{"compound": "Au14ZnIn", "space_group": "P4/mmm", "method": "r2SCAN", "DOS within ~0.4 eV of EF [states/eV per atom]": 0.308}
{"compound": "L10 AuCu", "system": "Ag-for-Au substitution, 1 in every 16 substituted", "method": "optB88-vdW", "DOS within ~0.4 eV of EF [states/eV per atom]": 0.278}
{"compound": "tetragonal YC2", "space_group": "I4/mmm", "method": "WC", "DOS within ~0.4 eV of EF [states/eV per atom]": 0.256}
{"compound": "USiSe", "space_group": "I4/mmm", "system": "neutral Se interstitial, 30-atom cell", "method": "PBEsol", "DOS within ~0.4 eV of EF [states/eV per atom]": 1.756, "spin polarization near the Fermi level [%]": 67.96, "net spin magnetization integrated over the cell [μ_B]": 19.48, "largest atomic spin magnetic moment [μ_B]": 1.798}
{"compound": "TiRuGe", "space_group": "Pnma", "system": "neutral Ru vacancy, 24-atom supercell", "method": "r2SCAN", "DOS within ~0.4 eV of EF [states/eV per atom]": 0.561}
{"compound": "Co2AuS4", "space_group": "I41/amd", "system": "Cu-for-Co substitution, 1 in every 8 substituted", "method": "AM05", "DOS within ~0.4 eV of EF [states/eV per atom]": 0.500}
{"compound": "Ta2Mo2SSe6I", "space_group": "Cm", "system": "pair in the middle configuration", "method": "r2SCAN", "remark": "doubtful: the average over energy may be far from the value at the Fermi level itself, and can even change the other way", "DOS within ~0.4 eV of EF [states/eV per atom]": 0.346}
{"compound": "TiAg2Cu3Al4", "space_group": "Cm", "system": "neutral Ag vacancy (11-fold site), 30-atom cell", "method": "r2SCAN", "DOS within ~0.4 eV of EF [states/eV per atom]": 0.486}
{"compound": "Ti2Ir2CoCuAl2", "space_group": "P-4m2", "method": "PBEsol", "DOS within ~0.4 eV of EF [states/eV per atom]": 0.573, "spin polarization near the Fermi level [%]": 18.74, "largest atomic spin magnetic moment [μ_B]": 1.030}
{"compound": "Ta4AlC3 MAX phase", "method": "r2SCAN+SOC", "DOS within ~0.4 eV of EF [states/eV per atom]": 0.312}
{"compound": "Ta2Nb5", "space_group": "C2/m", "method": "HSE06", "DOS within ~0.4 eV of EF [states/eV per atom]": 1.081}
{"compound": "Nb8RhCo2Sb4", "space_group": "I-42m", "system": "neutral Rh-on-Nb antisite defect, 30-atom supercell", "method": "HSE06", "DOS within ~0.4 eV of EF [states/eV per atom]": 0.506}
{"compound": "Co3PtAl4", "space_group": "P4/mmm", "system": "Rh-for-Co substitution (site 3 of 3), 1 in every 12 substituted", "method": "PBEsol", "DOS within ~0.4 eV of EF [states/eV per atom]": 0.464}
{"compound": "NbMo2ReS8", "space_group": "Pmm2", "system": "I substituting for S (next to 1 Mo and 2 Nb), 1 in 16", "method": "r2SCAN+D3(BJ)-ATM", "DOS within ~0.4 eV of EF [states/eV per atom]": 0.302}
{"compound": "CrAu5", "space_group": "Cmmm", "system": "neutral O interstitial, 24-atom supercell", "method": "HSE06", "DOS within ~0.4 eV of EF [states/eV per atom]": 0.263, "spin polarization near the Fermi level [%]": -14.09, "largest atomic spin magnetic moment [μ_B]": 4.069}
{"compound": "AuAg3In2", "space_group": "P3m1", "system": "Mg-for-Ag substitution (site 4 of 6), 1 in every 24 substituted", "method": "PBEsol", "DOS within ~0.4 eV of EF [states/eV per atom]": 0.329}
{"compound": "Mo7RuN8", "space_group": "P3m1", "system": "neutral H interstitial, 32-atom supercell", "method": "PBEsol", "DOS within ~0.4 eV of EF [states/eV per atom]": 0.363}
{"compound": "Fe3Co4", "space_group": "R-3m", "method": "r2SCAN+rVV10", "DOS within ~0.4 eV of EF [states/eV per atom]": 0.465, "spin polarization near the Fermi level [%]": -48.03, "largest atomic spin magnetic moment [μ_B]": 3.053}
{"compound": "BaPdZnAl", "space_group": "R3m", "system": "neutral Pd-on-Al antisite defect, 32-atom supercell", "method": "r2SCAN+SOC", "DOS within ~0.4 eV of EF [states/eV per atom]": 0.623}
{"compound": "RuCu4Al10", "space_group": "I4/mmm", "system": "Sn-for-Al substitution (site 1 of 3), 1 in every 20 substituted", "method": "HISS", "DOS within ~0.4 eV of EF [states/eV per atom]": 0.272}
{"compound": "Ba4Cu3O6Se", "space_group": "Im-3m", "method": "LDA+U", "DOS within ~0.4 eV of EF [states/eV per atom]": 0.165}
{"compound": "full-Heusler VRu2Ga", "system": "neutral Ru-on-Ga antisite defect, 32-atom supercell", "method": "r2SCAN", "DOS within ~0.4 eV of EF [states/eV per atom]": 0.345}
{"compound": "Y3AlO", "space_group": "Pm-3m", "system": "neutral Al-on-Y antisite defect, 40-atom supercell", "method": "PBEsol", "DOS within ~0.4 eV of EF [states/eV per atom]": 0.546}
{"compound": "Zr2ZnSi", "space_group": "C2", "system": "Mo-for-Zr substitution (next to 3 Si and 4 Zn), 1 in every 14 substituted", "method": "vdW-DF-cx", "DOS within ~0.4 eV of EF [states/eV per atom]": 0.642}
{"compound": "VCr3", "space_group": "P4/mmm", "method": "HSE06", "DOS within ~0.4 eV of EF [states/eV per atom]": 0.439}
{"compound": "Sc8C4N", "space_group": "R-3m", "system": "Si-for-C substitution (site 2 of 2), doped with 25% silicon", "method": "r2SCAN+rVV10", "remark": "doubtful: the average over energy may be far from the value at the Fermi level itself, and can even change the other way", "DOS within ~0.4 eV of EF [states/eV per atom]": 0.564}
{"compound": "TaSi6C7", "space_group": "R3m", "system": "Ge-for-C substitution (site 7 of 7), doped with 3.57% germanium", "method": "LDA", "DOS within ~0.4 eV of EF [states/eV per atom]": 0.178}
{"compound": "SrMg6Au4", "space_group": "P-6m2", "system": "neutral Au vacancy (9-fold site), 33-atom cell", "method": "vdW-DF3-opt2", "DOS within ~0.4 eV of EF [states/eV per atom]": 0.433}
{"compound": "TiMo7N8", "space_group": "P-6m2", "system": "C substituting for N (site 4 of 4), 12.5% C", "method": "r2SCAN", "DOS within ~0.4 eV of EF [states/eV per atom]": 0.431}
{"compound": "Pd5Ag4Zn", "space_group": "P4/mmm", "method": "r2SCAN", "DOS within ~0.4 eV of EF [states/eV per atom]": 0.403}
{"compound": "Hf3NiSi3", "space_group": "C2/m", "method": "r2SCAN+rVV10", "DOS within ~0.4 eV of EF [states/eV per atom]": 0.410}
{"compound": "TaMoS3Se", "space_group": "P1", "system": "Cr substituting for Mo (next to 3 S and 3 Se), 1 in 4", "method": "r2SCAN+rVV10", "DOS within ~0.4 eV of EF [states/eV per atom]": 0.380, "spin polarization near the Fermi level [%]": -12.60, "net spin magnetization integrated over the cell [μ_B]": 1.603, "largest atomic spin magnetic moment [μ_B]": 2.412}